Computed values

tetragonal Cu6IrNi in P4/mmm by GGA-PBEsol -> calculated E_gap 0.00 eV